Computed values

(101)-oriented alpha-cristobalite SiO₂ with 4.9 Q3 Si-OH surface sites per nm², band of the bend of OH bonded to Si (mixed with the symmetric Si-O stretch of OH bonded to Si; the 6th highest in wavenumber of 6 such; one mode per cell) at the reacting site before the step Si-O-H* + HfCl4 → Si-O-HfCl3* + HCl (earlier: SiCl4 binds at O-H and loses Cl as HCl, then H2O replaces the grafted group's Cl with OH, releasing HCl (three times)), 1.6 nm² cell by r2SCAN+rVV10 (remark: such values missed their lab check in r2SCAN+rVV10) => harmonic vibrational frequency 805 1/cm